When a zinc-on-tin antisite defect in Zn₂SnSe₄ (I4̄) (at the defect's most favorable μ limit) is calculated with r²SCAN+rVV10 with HSE06 band edges (remark: further charges may be stable), the formation energy with Fermi level in mid gap is 1.38 eV.
We ran r²SCAN with HSE06 band edges on a vacant oxygen site in Sr₂HfO₄ (I4₁/acd) (Wyckoff 16d, x = 0, y = 0.25, z = 0.29, optimal growth conditions for forming this defect) (remark: further charges may be stable; The perfect crystal gains by a distortion that a defect or a carrier set off in another calculation, so it is probably unstable at 0 K, and these numbers are for the undistorted form) and found that its formation energy with Fermi level in mid gap is -1.28 eV.
We ran r²SCAN with HSE06 band edges on Se on Sb's site in half-Heusler ScPtSb (F-43m) (in the growth that favours it most) (remark: further charges may be stable) and found that its formation energy with Fermi level in mid gap is 2.00 eV.
When F on O's site in TbPO4 (I41/amd) (in the growth that favours it most) is calculated with r²SCAN with HSE06 band edges, the formation energy with Fermi level in mid gap is 1.50 eV.
We ran r²SCAN with HSE06 band edges on an iodine dopant on a tellurium site in marcasite-type ruthenium ditelluride (Pnnm) (at the defect's most favorable μ limit) and found that its formation energy with Fermi level in mid gap is 1.77 eV.
When a selenium dopant on a tellurium site in Rb₂Te₃ (Pnma) (growth environment most conducive to this defect, lattice site 4c (0.01, 0.25, 0.7)) is calculated with r²SCAN+rVV10 with HSE06 band edges, the formation energy with Fermi level in mid gap is 0.10 eV.
When a native sulfur interstitial in NdCuS₂ (P2₁/c) (at the defect's most favorable μ limit) is calculated with r²SCAN with HSE06 band edges (remark: further charges may be stable), the formation energy with Fermi level in mid gap is 1.51 eV.
We ran r²SCAN with HSE06 band edges on a vacant fluorine site in Ba₃HfF₁₀ (Cmcm) (Wyckoff position 8f (0, 0.4, 0.04), at the chemical potential limit most favorable to the defect) and found that its formation energy with Fermi level in mid gap is -1.95 eV.